Simulation summary

DFT (r2SCAN) run on Zr2TaSi2 (P4/mbm, #127) finished: elongation of the Wulff shape = 1, flatness of the crystal's equilibrium form = 1.03, proportion of the equilibrium particle surface occupied by the dominant facet type = 39 %, mean surface energy of the equilibrium morphology = 2.315 J/m², formation energy of a 5-nanometer particle = -0.565 eV atom⁻¹, sphericity of the Wulff shape = 0.96
DFT (r2SCAN) run on half-Heusler HoPtBi finished: volume = 24.7 Å³ per atom